BaSrPd2Rh4In8 [P2/m]; PET-OMat-S (machine-learned potential); modulus of rigidity (Hill average) 26.66 GPa; Hill Young's modulus EH 69.67 GPa; VRH Poisson's ratio 0.307; longitudinal wave speed cL in a polycrystal 3.452 km s⁻¹; polycrystalline transverse sound velocity 1.823 km s⁻¹; Debye temperature from elastic wave velocities 213.7 K
C3H2F6O4S2 [P21]; sX-LDA; computed direct gap Eg,dir 7.065 eV
CaLiBi [P63/mmc]; SevenNet-0 (machine-learned potential) (remark: without LO-TO splitting); maximum zone-center phonon frequency (no LO-TO splitting) 324 cm-1
AsS [Cmc21]; r²SCAN+rVV10; density of states N(E) averaged over approximately EF ± 0.4 eV 0.392 states/eV per atom